First-principles data

We ran HSE on CsRbPdH4 in P-4n2 (remark: doubtful: it includes the strain energy of another functional's geometry) and found that its ΔE_mix vs. P42/mnm Cs2PdH4 and P42/mnm Rb2PdH4 is 5.902 meV atom⁻¹.